When Sr2Au2Bi (110) (space group Cmmm) (film thickness 4.5 Å) is calculated with r2SCAN, the DOS near E_F (about ±0.2 eV) is 0.271 states/eV per atom.
We ran mBEEF on a (110)-oriented film of W5As4 (about 14 Å thick, with bismuth in place of the outermost arsenic) and found that its DOS near E_F (about ±0.2 eV) is 0.527 states/eV per atom.
When RuPd5GeSi2 (110) (space group Amm2) (film thickness 6.9 Å) is calculated with PBEsol, the DOS near E_F (about ±0.2 eV) is 0.499 states/eV per atom.
When SrCaInN (001) (space group Cmcm) (film thickness 7.4 Å) is calculated with PBEsol, the DOS near E_F (about ±0.2 eV) is 0.489 states/eV per atom.
When the (11-20) surface of InAu2Sb (space group R-3m) (4.2 Å film) is calculated with HISS (remark: doubtful), the DOS near E_F (about ±0.2 eV) is 0.203 states/eV per atom.
We ran PBEsol on the (100) surface of Mg2InBi (space group Pmmn) (10.6 Å film) (remark: doubtful: the cells may differ in a second way, such as a distortion that only some of them made, so their differences needn't come from the stated change) and found that its DOS near E_F (about ±0.2 eV) is 0.436 states/eV per atom.
When a (101)-oriented film of Mg3Zr4 (t_film ≈ 9 Å, surface ∥ parent {771}_cubic) is calculated with PBEsol, the DOS near E_F (about ±0.2 eV) is 1.110 states/eV per atom.
When Ni3AsS (010) (space group Pmc21) (film thickness 12.9 Å) is calculated with r2SCAN, the DOS near E_F (about ±0.2 eV) is 0.730 states/eV per atom.
When TiCoGe (100) (space group Pnma) (film thickness 6.1 Å) is calculated with r²SCAN+rVV10, the DOS near E_F (about ±0.2 eV) is 0.525 states/eV per atom.
We ran r2SCAN on Ca2Pd3 (110) (space group Cmce) (film thickness 4.7 Å) and found that its DOS near E_F (about ±0.2 eV) is 0.265 states/eV per atom.
We ran GAM on the (101) surface of V3Cr2Ru (space group P4/mmm) (11.0 Å film) and found that its DOS near E_F (about ±0.2 eV) is 0.979 states/eV per atom.
We ran WC on Mg3RhAg2 (110) (space group P4/mmm) (film thickness 11.2 Å) and found that its DOS near E_F (about ±0.2 eV) is 0.373 states/eV per atom.
When PtAg3 (100) (space group I4/mmm) (film thickness 8.1 Å) is calculated with r²SCAN+SOC, the DOS near E_F (about ±0.2 eV) is 0.314 states/eV per atom.
We ran r2SCAN on a (100)-oriented film of ScCoC2 (thickness ≈ 12 Å) and found that its DOS near E_F (about ±0.2 eV) is 0.241 states/eV per atom.
We ran N12 on Fe8Al2Si (001) (space group C2/m) (film thickness 15.8 Å) and found that its DOS near E_F (about ±0.2 eV) is 1.088 states/eV per atom, its spin polarisation near the Fermi level is 10.32 % and its highest spin moment of any atom is 2.337 μ_B.
We ran HSE06 on Ni2AuSn (101) (space group I4/mmm) (film thickness 8.8 Å) and found that its DOS near E_F (about ±0.2 eV) is 0.436 states/eV per atom.